According to r2SCAN+rVV10//rev-vdW-DF2, adsorbed RhCl on RhAl(110) (mixed Al/Rh termination, Al(CH3) precoverage 5.9 nm⁻²) (surface cell area 1.01 nm²) (remark: the same calculation in rev-vdW-DF2 missed its lab check on clean surfaces) has a formation energy with Rh(s), HCl(g) and H2(g) as reference states of -1.48 eV and a coverage-induced change in adsorption energy from the clean surface (positive if weaker) of -1.23 eV. According to HISS, the amorphous Al2O3/bixbyite In2O3(001) interface with one nearby Al atom replaced by In (1.7 Å into the amorphous Al2O3 from interface 1, at a site bonded to 4 O, Fermi level at the VBM of bixbyite In2O3, against tetragonal In and fcc Al) (remark: one site in one model; not converged with the cell's size; a hybrid's energy for a metal is a doubtful reference; not checked against measurements) has an E^f (q = 0) of 3.71 eV. According to HISS, H_i near the HfO2/GaAs(110) interface (6.2 Å into the GaAs from interface 2, the lower (110) face of GaAs against HfO2, bonded to 1 As + 1 Ga at charge +1, bonded to 1 Ga at charge -1, Fermi level at the VBM of GaAs, against H2 molecules) (remark: one site in one model; its depth differs with its charge; not checked against measurements) has an E^f (q = +1) of 0.62 eV. According to HSE06, interstitial-type O defect near the boundary of non-crystalline Al2O3 on non-crystalline SiO2 (a-Al2O3, 2.7 Å from interface 1, neighbours 1 Al + 1 Si at q = 0, 3 Al at q = -2, EF = VBM of a-Al2O3, μ from the O2 molecule) (remark: one site in one model; the defect moves or rebonds away from this site; not checked against measurements) has an E^f (q = 0) of 1.36 eV. At the rev-vdW-DF2 level, Ta(CH3O)5(NH) on N-terminated ε-TaN(10-11) (remark: this method missed its lab check) shows a formation energy (reference states: Ta(s), CH4(g), H2O(g), NH3(g), H2(g)) of -3.27 eV. At the RPBE//rev-vdW-DF2 level, CH2C(CH)O adsorbed on Al/Cu-terminated η2-CuAl(001) (axes b < c < a) (remark: the same calculation in rev-vdW-DF2 missed its lab check) shows a formation energy relative to CH4(g), H2O(g) and H2(g) of 3.44 eV. At the optB88-vdW//rev-vdW-DF2 level, CH2OH adsorbed on Ru(10-15) precovered with 1.2 dmbd per nm² (1.69 nm² cell, dmbd: 2,3-dimethylbutadiene) (remark: the same calculation in rev-vdW-DF2 missed its lab check on clean surfaces) shows a formation energy relative to CH4(g), H2O(g) and H2(g) of 0.34 eV. According to HISS, an interstitial O atom close to the interface between SiO2 and Si(001) (model no. 2) (1.5 Å into the Si from interface 1, bonded to 2 Si at charge 0, Fermi level at the VBM of Si, against O2 molecules) (remark: one site in one model; not checked against measurements) has an E^f (q = 0) of -4.90 eV. According to HSE06, O_i near the Al2SiO5/GaN(0001) interface (1.3 Å into the amorphous Al2SiO5 from interface 2, the N face, (000-1), of GaN against Al2SiO5, bonded to 2 Al + 1 Si at charge +2, bonded to 3 Al at charge -2, Fermi level at the VBM of GaN, against O2 molecules) (remark: one site in one model; its depth differs with its charge; not checked against measurements) has an E^f (q = -1) of 2.54 eV. At the r2SCAN level, a Ge vacancy near the interface of pseudomorphic Si on Si0.75Ge0.25(001) (2.1 Å into the Si0.75Ge0.25 from interface 1, at a site bonded to 4 Si, Fermi level at the VBM of Si0.75Ge0.25, against Ge) (remark: one site in one model; not checked against measurements) shows an E^f (q = +2) of 4.37 eV, an E^f (q = +1) of 4.13 eV and an E^f (q = -2) of 4.77 eV. At the r2SCAN+rVV10//rev-vdW-DF2 level, Al(N(CH3)2)2 adsorbed on Al-terminated Ni2Al3(10-11) (remark: the same calculation in rev-vdW-DF2 missed its lab check) shows a formation energy referenced to solid Al and gas-phase CH4, NH3 and H2 of 1.57 eV. At the rev-vdW-DF2 level, adsorbed CHCC on the Al-terminated ZrAl3(110) slab in the D0₂₃ structure (remark: this method missed its lab check) shows an energy of formation from CH4(g) and H2(g) of 4.23 eV. At the RPBE//rev-vdW-DF2 level, CoCl adsorbed on the Si-terminated CoSi2(111) surface pre-covered by 5.4 Co nm⁻² (surface cell area 1.12 nm²) (remark: the same calculation in rev-vdW-DF2 missed its lab check on clean surfaces) shows a formation energy with Co(s), HCl(g) and H2(g) as reference states of -0.94 eV and a coverage-induced change in adsorption energy from the clean surface (positive if weaker) of 0.01 eV. According to optB88-vdW//rev-vdW-DF2, CH2C(CH)NH2 adsorbed on θ-CuAl2(101) (Al/Cu-terminated) (remark: the same calculation in rev-vdW-DF2 missed its lab check; the surface itself rearranges) has a formation energy relative to CH4(g), NH3(g) and H2(g) of 3.08 eV. At the optB88-vdW//rev-vdW-DF2 level, SiH2CH3 adsorbed on the Ti-precovered Si-terminated C54-TiSi2(111) surface (17.6 Ti/nm²) (surface cell area 1.36 nm²) (remark: the same calculation in rev-vdW-DF2 missed its lab check on clean surfaces; the program warned about an electronic state; an adsorbed state may be short-lived) shows a formation energy relative to CH4(g), SiH4(g) and H2(g) of -1.75 eV and a coverage-induced change in adsorption energy from the clean surface (positive if weaker) of -1.51 eV. According to RPBE//rev-vdW-DF2, CH2CHCH* on Al-terminated NiAl(100) (remark: the same calculation in rev-vdW-DF2 missed its lab check) has an energy of formation from CH4(g) and H2(g) of 2.80 eV.